Computed values

Calculations on the reaction SiH3* → SiH* + H2(g) (elimination from an adsorbed fragment; the group's H leaves with one of its own H atoms) at the two atoms of one dimer (Ge-SiH3 and Ge-H) on otherwise H-covered Ge(001)-2×1 (2.56 nm² cell) with RPBE//r2SCAN+rVV10 (remark: not checked against measurements) yield an Ea of 2.11 eV and a ΔE‡_rev (adsorbed products) of 0.37 eV. Calculations on Al(N(CH3)2)2(CH3O) adsorbed on Al-terminated Al3Ta(110) with r2SCAN+rVV10//rev-vdW-DF2 (remark: the same calculation in rev-vdW-DF2 missed its lab check on binding energies) yield a harmonic Gibbs free energy of adsorption at 10 Pa and 200 °C of -1.94 eV, a harmonic Gibbs free energy of adsorption at 10 Pa and 300 °C of -1.59 eV and a harmonic Gibbs free energy of adsorption at 10 Pa and 400 °C of -1.25 eV. With transition-state theory on ωB97M-V//PBE0-D3(BJ), we obtain for the gas-phase reaction Ga(NMe2)3 + H2S → Ga(NMe2)2(SH) + HNMe2 (remark: not checked against measurements; the reactants first form a complex; the barrier from the reactants' complex may be much higher) a lg(k′/s⁻¹) at 200 °C and 100 Pa coreactant partial pressure, pseudo-first-order of 2.0, a lg(k′/s⁻¹) at 300 °C and 100 Pa coreactant partial pressure, pseudo-first-order of 2.1 and a lg(k′/s⁻¹) at 400 °C and 100 Pa coreactant partial pressure, pseudo-first-order of 2.1. With B2GP-PLYP-D3(BJ)//ωB97X-D3(BJ), we obtain for the gas-phase dissociative electron attachment e⁻ + MoO(acac) → Mo(acac)⁻ + O (acac: acetylacetonato) (remark: not checked against measurements; a ground state's spin is unsure) a thermochemical reaction threshold ΔE(0 K) of 6.77 eV. Calculations on Y on Al's site next to a vacancy of Al in wurtzite AlN (P63mc) (net spin 2 μB at charge -1 and 1 μB at charge -2, in a metastable form at charge -1) with HSE06 (remark: such energies were too low in their lab check) yield a vertical emission energy for recombination of a conduction band electron with the defect in charge state -1 of 2.63 eV, an E_opt (vertical), electron photoionization to the conduction band from charge -2 of 4.07 eV, an Eem for hole capture at q = -2 (vertical, if radiative) of 1.52 eV and a vertical absorption energy for exciting a valence band electron to the defect at charge -1 of 2.96 eV. Calculations on Sc in place of one Si atom in the top plane of the Si-terminated C54-TiSi2(111) surface (axes a < b < c) with rev-vdW-DF2 (remark: the clean surface is partly reconstructed) yield a h_Sc above the clean-surface top atomic plane of 0.42 Å, an off-centre displacement of the scandium atom of 0.59 Å, a nearest-neighbor Sc–Si distance of 2.66 Å, a nearest-neighbor Sc–Ti distance of 2.85 Å, a partial charge on Sc from Bader analysis of 1.03 e and a greatest distance moved by a host atom of 0.21 Å. Calculations on a regular Si-O bond near the interface of amorphous SiO2 on amorphous InGaZnO4 (model 2) (2.1 Å into the amorphous SiO2 from interface 1, total charge 0, reaction: Si-O + a free H atom → Si• + H-O) with r2SCAN+rVV10 (remark: one path at one site in one model; an end point may not be fully relaxed; not checked against measurements) yield an energy of the initial state relative to the neutral site alone and a free H atom of -0.11 eV. With LC-ωPBE-D3(BJ)/SMD//B3LYP-D4, we obtain for the aqueous cleavage of the Si-Ge bond of SiHF2-GeH3 (a cluster model of SiGe) by F⁻ (3 further explicit waters, etchant at 1 mol/L, associative path) (remark: this method missed its lab check; no saddle was found, so a constrained structure stands in for it; in ωB97M-V/SMD it lies below a neighboring minimum, so is no barrier from that side) a Gibbs free energy of the first transition state (Si-F bond formation) relative to the separated reactants at 25 °C of 28.8 kJ mol⁻¹.